- KLiCdH<sub>4</sub> (No. 173): r²SCAN ΔE<sub>f</sub> -0.22 eV per atom
- CdB<sub>3</sub>O<sub>3</sub>(OH)<sub>5</sub>·H<sub>2</sub>O (No. 2): r²SCAN+rVV10 ΔE<sub>f</sub> -1.71 eV per atom
- Y<sub>3</sub>Ru<sub>4</sub>Al<sub>12</sub> (No. 194): r²SCAN ΔE<sub>f</sub> -0.72 eV per atom
- Li2MnUSe4 (P2/m): r²SCAN ΔE<sub>f</sub> -1.36 eV per atom
- Y<sub>2</sub>CuFeO<sub>6</sub> (No. 14): r²SCAN+U ΔE<sub>f</sub> -2.58 eV per atom
- Bi<sub>2</sub>ScAlO<sub>6</sub> (No. 14): r²SCAN ΔE<sub>f</sub> -2.38 eV per atom
- MgGaAlTe<sub>2</sub>Se<sub>2</sub> (No. 5): r²SCAN+rVV10 ΔE<sub>f</sub> -0.82 eV per atom
- Na<sub>2</sub>CeMgSe<sub>4</sub> (No. 10): r²SCAN+rVV10 ΔE<sub>f</sub> -1.60 eV per atom
- Ta<sub>2</sub>NiTe<sub>5</sub> (No. 63): r²SCAN+rVV10 ΔE<sub>f</sub> -0.40 eV per atom
- ScPd<sub>4</sub>In (No. 12): r²SCAN ΔE<sub>f</sub> -0.71 eV per atom
- CsCeSn2Br8 (P-1): r²SCAN+U ΔE<sub>f</sub> -1.47 eV per atom
- ThAg<sub>5</sub> (No. 216): r²SCAN ΔE<sub>f</sub> -0.09 eV per atom